DFT results

indium zinc oxide (amorphous, 1 In per 2 Zn), Zn atom (bonded to 4 O; 2.51 Å from the defect) at interstitial H (charge -1; as a hydroxyl; nearest metals Zn at 2.3 Å, In at 2.4 Å, Zn at 2.5 Å, Zn at 2.6 Å and In at 3.1 Å) by DFT-r2SCAN (remark: not checked against measurements; a learned potential made the glass; it may ionize in a larger cell; metals trap two of the electrons, and in HSE06 such forms are almost never as stable as charge +1; includes a lasting rearrangement of the glass; without the cell's charged background, about 0.2 eV higher per unit of positive charge; with the core hole its sign may differ) → Zn 1s BE shift (initial state only) vs. mean Zn BE of the defect-free film 0.13 eV, Zn 1s BE shift (initial state only, same atom, defective minus pristine) 0.29 eV
indium zinc oxide (amorphous, 1 In per 5 Zn), Zn atom (bonded to 4 O; 3.59 Å from the defect) at interstitial H (charge +1; as a hydroxyl; nearest metals Zn at 2.2 Å, Zn at 2.4 Å, Zn at 2.5 Å, Zn at 2.6 Å and Zn at 3.0 Å) by DFT-r2SCAN (remark: not checked against measurements; a learned potential made the glass; includes a lasting rearrangement of the glass; without the cell's charged background, about 0.2 eV higher per unit of positive charge; with the core hole its sign may differ) → Zn 1s BE shift (initial state only) vs. mean Zn BE of the defect-free film 0.63 eV, Zn 1s BE shift (initial state only, same atom, defective minus pristine) 0.12 eV
indium zinc oxide (amorphous, 1 In per 3 Zn), Zn atom (bonded to 4 O; 3.54 Å from the defect) at an O vacancy holding one H (charge +1; as H on metal; the missing O was bonded to 1 In and 3 Zn; nearest metals Zn at 2.0 Å, Zn at 2.1 Å, In at 2.4 Å, Zn at 2.8 Å and Zn at 3.4 Å) by DFT-r2SCAN (remark: not checked against measurements; a learned potential made the glass; without the cell's charged background, about 0.2 eV higher per unit of positive charge; with the core hole its sign may differ) → Zn 1s BE shift (initial state only) vs. mean Zn BE of the defect-free film 0.29 eV, Zn 1s BE shift (initial state only, same atom, defective minus pristine) 0.16 eV